Calculated properties

Within DFT-PBEsol, the (101) surface of VSn2 in I4/mcm (6.2 Å film) is found to have a net magnetic moment of 0.10 μB per atom.

Within DFT (r2SCAN), a (11-20) slab of trigonal CsMnBiCl6 in P312, No. 149 (film thickness 10.2 Å) is found to have a net magnetic moment of 0.56 μB per atom.